{"compound": "adsorbate-free Rh(111)", "system": "surface Rh atom (bonded to 9 Rh, and to C of the adsorbate; 0.1 Å above the adsorbate-free surface's top heavy atom) beside the adsorbed product of the step OMe* → O* + CH3* (earlier: OMe is adsorbed alone), adsorption density 1.01 nm⁻²", "method": "PBEsol ΔSCF on r2SCAN+rVV10 geometries", "remark": "the product may have lower forms", "E_B(Rh 3d5/2) (E_F = 0, calibrated to one experimental line) [eV]": 307.07, "binding energy offset of the rhodium 3d5/2 photoemission peak from the substrate's own peak [eV]": -0.15}